ωB97M-V//ωB97X-D3(BJ) gives the gas-phase dissociation PdCpH⁺ (rearranged) → PdCp + H⁺ (remark: not checked against measurements; unsure, as CCSD(T) disagrees; a structure keeps a stray imaginary mode) a dissociation energy at 0 K of 9.46 eV.
ωB97M-V//ωB97X-D3(BJ) gives the gas-phase dissociation MoCl4(NMe2)⁺ → MoCl4 + NMe2⁺ (rearranged) (remark: not checked against measurements; the ion is at best metastable) a dissociation energy at 0 K of -1.14 eV.
ωB97M-V//ωB97X-D3(BJ) gives the gas-phase dissociation MnCp(CO)2(OH2)⁺ → MnCp(CO)2 + H2O⁺ (remark: not checked against measurements; the double hybrid and the other functionals disagree; a ground state's spin is unsure) a dissociation energy at 0 K of 6.91 eV.
ωB97M-V//ωB97X-D3(BJ) predicts that the gas-phase unimolecular decomposition of the Cr(CO)5(PH3) cation to the Cr(CO)5 cation and neutral PH3 (remark: not checked against measurements; far from the other functionals; the double hybrid and the other functionals disagree; a ground state's spin is unsure) has a dissociation energy at 0 K of 1.60 eV.
ωB97M-V//ωB97X-D3(BJ) gives the gas-phase dissociation Zr(GeH3)(NMe2)3⁺ → Zr(GeH3)(NMe2)2 + NMe2⁺ (rearranged) (remark: not checked against measurements) a dissociation energy at 0 K of 2.42 eV.
ωB97M-V//ωB97X-D3(BJ) gives the gas-phase dissociation SbMe2(OiPr)⁻ → SbMe2⁻ + OiPr (remark: not checked against measurements; the ion is at best metastable) a dissociation energy at 0 K of 1.94 eV.
ωB97M-V//ωB97X-D3(BJ) gives the gas-phase dissociation NbF5(NCMe)⁺ (rearranged) → NbF5 + MeCN⁺ (NCMe: acetonitrile) (remark: not checked against measurements) a dissociation energy at 0 K of 1.06 eV.
ωB97M-V//ωB97X-D3(BJ) gives the gas-phase dissociation Zr(OMe)4(NCMe)⁻ (rearranged) → Zr(OMe)3(NCMe)⁻ + OCH3 (NCMe: acetonitrile) (remark: not checked against measurements; the ion may have a lower form) a dissociation energy at 0 K of 2.85 eV.
ωB97M-V//ωB97X-D3(BJ) predicts that the gas-phase dissociation SeMe(NHtBu)⁻ (in loosely held pieces) → SeMe⁻ + NHtBu (remark: not checked against measurements; the ion is at best metastable) has a dissociation energy at 0 K of 0.55 eV.
ωB97M-V//ωB97X-D3(BJ) predicts that the gas-phase dissociation MoCl5(py)⁻ → MoCl4(py) + Cl⁻ (py: pyridine) (remark: not checked against measurements; far from the other functionals) has a dissociation energy at 0 K of 2.11 eV.
ωB97M-V//ωB97X-D3(BJ) gives the gas-phase dissociation BMe2(Me-amd)⁻ → BMe(Me-amd)⁻ + CH3 (Me-amd: N,N'-dimethylacetamidinato) (remark: not checked against measurements; the ion is at best metastable; a dipole-bound anion wouldn't show in this basis) a dissociation energy at 0 K of 2.60 eV.
ωB97M-V//ωB97X-D3(BJ) gives the gas-phase dissociation Te(NH2)(OtBu)⁻ → Te(OtBu) + NH2⁻ (remark: not checked against measurements) a dissociation energy at 0 K of 2.37 eV.
ωB97M-V//ωB97X-D3(BJ) gives the gas-phase dissociation Fe(dmbd)(CO)3⁺ → Fe(dmbd)(CO)2⁺ + CO (dmbd: 2,3-dimethylbutadiene) (remark: not checked against measurements; far from the other functionals; the double hybrid and the other functionals disagree; a ground state's spin is unsure) a dissociation energy at 0 K of 0.99 eV.
ωB97M-V//ωB97X-D3(BJ) gives the gas-phase dissociation SbH2(NHtBu)⁻ → SbH(NHtBu)⁻ + H (remark: not checked against measurements; the ion is at best metastable) a dissociation energy at 0 K of 1.21 eV.
ωB97M-V//ωB97X-D3(BJ) gives the gas-phase dissociation As(NH2)(OtBu)2⁻ → As(NH2)(OtBu)⁻ + OtBu (remark: not checked against measurements; the ion is at best metastable) a dissociation energy at 0 K of 2.27 eV.
ωB97M-V//ωB97X-D3(BJ) predicts that the gas-phase dissociation BPhCl2⁻ → BCl2⁻ + Ph (remark: not checked against measurements) has a dissociation energy at 0 K of 4.46 eV.